r2SCAN predicts that NaNb2O4F2 (P3_221) has a total magnetic moment per atom of 0.00 Bohr magnetons per atom.
the Boltzmann equation for a metal (r2SCAN, scaled by Ziman's formula, with PBEsol's spin-orbit correction) predicts that Ta2WMo3 (Amm2) has a r2SCAN Ziman electron-phonon resistivity at 77 K, SOC-corrected where applicable of 0.58 uOhm cm.
r2SCAN predicts that Sc6C2O2N (C2/m) has a ρ of 3.94 g/cm^3, an E_hull (compound itself excluded from the hull) of 10 meV/atom, a cohesive energy of 6.49 eV per atom and a total density of states (TDOS) at EF of 0.18 per eV per atom.
r2SCAN+rVV10 gives Mg2CdAs2 (Fdd2) a bulk elastic modulus of 56 GPa.
r2SCAN gives BaAg (Cmcm) a second-highest principal plasma energy divided by the highest of 0.81, a solar-weighted absorptance of a planar surface of 43 %, a negative of the ratio of the real to the imaginary part of the permittivity at 1064 nm of 0.32, a reflectivity R(λ = 1064 nm) of 64 % and a reflectance difference between polarizations at 1064 nm of 4 points.
r2SCAN+U predicts that SrThV2O8 (P2_1/c) has a volume per atom of 13.7 Å3/atom.
r2SCAN gives NaGeB3 (R-3m) a bulk elastic modulus of 100 GPa.
Ziman's formula (on r2SCAN's electron-phonon coupling, with PBEsol's spin-orbit correction) gives Lu4SiSe3 (I4/mmm) (spin-orbit: if heavy) a r2SCAN phonon-limited temperature coefficient of resistivity α at 300 K with any correction for spin-orbit coupling of 0.354 % per K.